Compound; Symmetry; System; Functional; Remark; Result
monoclinic GePdSe3; #12; Si on the Ge site, 1 in every 6 substituted; rVV10; -; substitution energy -0.4 eV
tetragonal Ge2LaNiZn; #119; -; HSE; doubtful: it includes the strain energy of another functional's geometry; ΔHf -0.7 eV atom⁻¹
CaPb4S5; Immm; (001) surface, 10.4 Å film; SG4; -; E_vac − E_VBM 4.2 eV
GaAl4Sb5; I-4; neutral Sb vacancy (next to 3 Al and 1 Ga), 30-atom cell, from the pure elements; vdW-DF-cx; doubtful: it includes the strain energy of another functional's geometry; formation energy 3.1 eV
tetragonal Al4Li3Mg; #115; -; r²SCAN+D3(BJ); -; mean density of states in a window of roughly ±0.4 eV centred on EF 0.306 states/eV per atom
tetragonal Pd3Pt4Sb; #139; -; HSE; -; calculated E_gap 0.0 eV
trigonal In4N3P; #156; Ga on the In site (site 2 of 4), 1 in every 16 substituted; r²SCAN; -; substitution energy -0.1 eV
monoclinic HfNiPt2Si4; #6; Pd on the Pt site (9-fold site), 1 in every 8 substituted; GGA-PBEsol; -; substitution energy 0.3 eV